HSE predicts that Ba substituting for Nb in Nb [Im-3m] (6.25% Ba) has a density of states within about 0.4 eV of the Fermi energy of 1.049 states/eV per atom.
WC predicts that neutral antisite Zr on the Ti sublattice (Zr$_{\mathrm{Ti}}$) (site 2 of 3) in Zr$_2$Ti$_3$NbN$_6$ [Pm, #6] (24-atom cell) has a density of states within about 0.4 eV of the Fermi energy of 0.370 states/eV per atom.
r²SCAN gives BaSr$_2$GaO$_4$F [I4/mcm, #140] a cell length a of 6.904 Å and a cell length c of 11.43 Å.
r²SCAN predicts that HfNi$_3$Ge$_2$ [P6$_3$/mmc, #194] has a density of states within about 0.4 eV of the Fermi energy of 0.553 states/eV per atom.
GGA-PBEsol predicts that a Sn-on-Mg substitution (Sn$_{\mathrm{Mg}}$) in post-perovskite MgGeO$_3$ [Cmcm, #63] (1 in 6) has a cell length a of 2.873 Å, a cell parameter along the b axis of 9.577 Å, a cell length c of 7.060 Å, a doped-site bond distance d$_{avg}$, averaged over the 8 nearest neighbours of 2.386 Å and a relative change in mean atomic volume of 5.855 %.
HSE predicts that a neutral As-on-N antisite in CaMn2NAs [Cmcm] (30-atom cell) has a calculated widest band gap in the vicinity of the Fermi level of 1.366 eV, a calculated gap between the highest occupied and lowest unoccupied levels of 1.366 eV, a total magnetization of the cell of 0.000 μ_B and a largest atomic spin magnetic moment of 3.837 μ_B.
HSE gives a P-on-Al substitution (P$_{\mathrm{Al}}$) in rhombohedral LaAlO$_3$ [R$\bar{3}$c, #167] (7.14% P) a calculated widest band gap in the vicinity of the Fermi level of 4.864 eV and a calculated gap between the highest occupied and lowest unoccupied levels of 0.000 eV. Measurements on undoped LaAlO3 (perovskite, R-3c) find a band gap of 5.6 eV.
HSE12 predicts that a (101)-oriented Ca$_3$Ga$_2$O$_6$ surface [I4/mmm, #139] (11.1 Å film) has a valence band maximum below the vacuum level of 6.42 eV.
PET-OMAD-S+D3(BJ) (machine-learned potential) gives Rb$_2$K$_2$Ag$_2$AsP [Pm, #6] a volume of 27.3 A^3/atom.
r²SCAN+D3(BJ)-ATM gives the neutral H interstitial in Cs2ThBr5I [I4mm, #107] (supercell of 36 atoms) a total magnetization of the cell of 1 μ_B and a largest atomic spin magnetic moment of 0.838 μ_B.
HISS predicts that a (100)-oriented AuSnAs surface [C2, #5] (6.7 Å film) has a work function of 4.57 eV.
rev-vdW-DF2 predicts that a Bi-on-Se substitution (Bi$_{\mathrm{Se}}$) (site 5 of 7) in Hf$_2$Ta$_2$Se$_7$Te [Pm, #6] (1 in 14) (remark: doubtful: it includes the strain energy of another functional's geometry) has an energy of substitution of 2.31 eV.
TM predicts that a (11$\bar{2}$0)-oriented TiNb$_3$C$_3$ surface [R3m, #160] (7.7 Å film) has a work function of 3.58 eV.
HISS gives a (010)-oriented Ta$_2$Co$_3$Cu$_3$ surface [Cm, #8] (9.0 Å film) a density of states within about 0.2 eV of the Fermi energy of 0.420 states/eV per atom.
HSE gives a Pb-on-Ga substitution (Pb$_{\mathrm{Ga}}$) in CdGaSbS [R3m, #160] (1 in 7) a calculated widest band gap in the vicinity of the Fermi level of 0.547 eV and a calculated gap between the highest occupied and lowest unoccupied levels of 0.000 eV.
r²SCAN predicts that ScRhAu2 [P4/mmm] has a density of states within about 0.4 eV of the Fermi energy of 0.166 states/eV per atom.
HISS predicts that a (100)-oriented Co$_2$AgCu surface [I4/mmm, #139] (3.6 Å film) (remark: doubtful) has a work function of 4.29 eV.
r²SCAN gives a (110)-oriented RbKAuAs surface [Ama2, #40] (9.7 Å film) an EA of 1.26 eV.
GGA-PBEsol gives neutral antisite B on the S sublattice (B$_{\mathrm{S}}$) (site 3 of 6) in Ag$_9$BS$_6$ [P1, #1] (32-atom cell, from the pure elements) a formation energy of 2.41 eV.
GGA-PBEsol gives a (100)-oriented Sn$_2$MnTe$_4$ surface [C2/m, #12] (20.3 Å film) a work function of 4.44 eV.
HSE predicts that a (11$\bar{2}$0)-oriented VMo$_2$C$_2$ surface [R$\bar{3}$m, #166] (7.4 Å film) has a calculated energy band gap of 0.00 eV.
r²SCAN gives a Sb-on-Se substitution (Sb$_{\mathrm{Se}}$) (site 4 of 4) in TiSnPt$_2$Se$_8$ [P$\bar{1}$, #2] (1 in 16) (remark: doubtful: it includes the strain energy of another functional's geometry) an energy of substitution of 1.57 eV.
HSE gives a (010)-oriented RbInP surface [C2/m, #12] (4.2 Å film) a calculated lowest direct band-gap energy E$_{dir}$ of 0.862 eV.
HSE predicts that a (100)-oriented Ag$_2$Al surface [C2/c, #15] (3.5 Å film) (remark: doubtful: it includes the strain energy of another functional's geometry) has a γ$_{surf}$ of 1.04 J m⁻².